[PBE+D3(BJ)] Sb2STe2, Si substituting for Sb (5-fold site) in a sheet, 1 in 12: work function = 4.67 eV
[PBEsol] RuCuAl4(11-20) slab (space group R-3m, rhombohedral), 4.1 Å film: work function = 4.40 eV
[PBE] Ga2SbBi(11-20) slab (space group R3m, rhombohedral), 6.7 Å film: work function = 4.32 eV
[AM05] MnCoPtNi, thin (110)-oriented layer, about 8 Å thick (on the ordered crystal's own axes), with Fe for the outermost Mn: work function = 4.85 eV
[r²SCAN] Ti2Te2P, boron incorporated on the phosphorus sublattice in a sheet, 14.3% B: work function = 5.06 eV
[r²SCAN+rVV10] ordered W0.5Mo0.5SSe, phosphorus incorporated on the selenium sublattice (next to 1 Mo and 2 W) in a sheet, 1 in 12 (remark: doubtful): work function = 6.07 eV
[PBEsol] Pt3Au(1 1 1) slab (space group Pm-3m, cubic), 9.3 Å film: work function = 5.86 eV
[PBE] NiCuIn (space group P3m1), (11-20) surface, 8.4 Å film: work function = 4.43 eV